Computed values

## hexagonal MoScC2 (P63/mmc)
isotropic Eliashberg theory in r2SCAN results
isotropic Eliashberg T_c: 52.7 K

## monoclinic Hf2PtSe4S2 (C2/m)
HSE06 results
calculated band-gap energy: 1.44 eV

## tetragonal SnMgBaS4 (I-4)
r²SCAN results
CBM effective mass: 0.86 m_e

## rhombohedral Hg2Ca3I6 (R-3m)
optB86b-vdW results
atomic volume: 39.7 Å^3/atom